- O vacancy near the interface of La-doped HfO<sub>2</sub>/SiO<sub>2</sub> on Si(001), 1.0 Å into the amorphous HfO2 from interface 2, the first interface of SiO2 with HfO2, total charge 0, reaction: the O vacancy + H2 → 2 H on its cations: HSE06 hybrid DFT (remark: one path at one site in one model; not checked against measurements) forward activation energy 0.50 eV, energy of the transition state relative to the final state 1.09 eV, reaction energy -0.59 eV
- near-interface V_O, SiO<sub>2</sub> on Si-strained Si<sub>0.75</sub>Ge<sub>0.25</sub>(001), 2.0 Å into the amorphous SiO2 from interface 1, total charge 0, reaction: Si-Si + NH3 → Si-NH2 + H-Si: HSE06 hybrid DFT (remark: one path at one site in one model; an end point may not be fully relaxed; more than one step, with one saddle converged; not checked against measurements) forward activation energy 0.88 eV
- a regular C-C bond near the interface of SiO2 on the polar faces of 4H-SiC (model 4), 1.1 Å into the 4H-SiC from interface 1, the Si face, (0001), of 4H-SiC against SiO2, total charge 0, reaction: C-C + H2O → C-OH + H-C: HISS (remark: one path at one site in one model; not checked against measurements) forward activation energy 3.44 eV, energy of the transition state relative to the final state 2.41 eV, reaction energy 1.03 eV